r²SCAN+rVV10 gives monoclinic (P21/c) ZrO2 with Cd on 9.38% of the cation sites and compensating vacancies on 4.69% of the O sites (stress-free, one quasi-random Zr29Cd3O61 cell) an average effective coordination number of Cd of 5.6, an average bond length of Cd of 2.270 angstrom, an average effective coordination number of Zr of 6.4, an average bond length of Zr of 2.132 angstrom, an average effective coordination number of O of 3.4 and an average bond length of O of 2.140 angstrom.

r²SCAN+rVV10 gives O-deficient, Cd-doped monoclinic HfO2 (P21/c), 3.12% of cation sites holding Cd and 1.56% of O sites empty for charge neutrality (stress-free, one quasi-random Hf31CdO63 cell) an average effective coordination number of Cd of 5.6, an average bond length of Cd of 2.248 angstrom, an average effective coordination number of Hf of 6.7, an average bond length of Hf of 2.123 angstrom, an average effective coordination number of O of 3.4 and an average bond length of O of 2.126 angstrom.